{"formula": "As1 P3 Te6", "sg": "Pm, monoclinic", "xc": "r2SCAN+D3(BJ)", "remark": "doubtful: the cells may differ in a second way, such as a distortion that only some of them made, so their differences needn't come from the stated change", "largest normal-mode wavenumber at the simulation cell's Brillouin-zone center [1/cm]": 294.0}
{"formula": "Br5 Cl1 Pb1 Rb1 Sb1", "sg": "P1, triclinic", "xc": "r2SCAN meta-GGA", "largest normal-mode wavenumber at the simulation cell's Brillouin-zone center [1/cm]": 200.1, "mixing energy relative to RbPbSbCl6 and RbPbSbBr6 in the P312 structure [meV per atom]": -0.474}